DFT results

Calculations on Sc2RhPd (space group Fm-3m) with SG4 yield a lowest q = 0 optical phonon frequency ν_opt (minus sign if imaginary) of 113.5 cm-1.